Computed values

MgCu2-type HfMo2 by HSEsol -> net spin moment 0.00 μB/atom
Ni3V2O8 (Cmce) by HSE06+D3 (remark: D3 may have made this false) -> net spin moment 0.15 μB/atom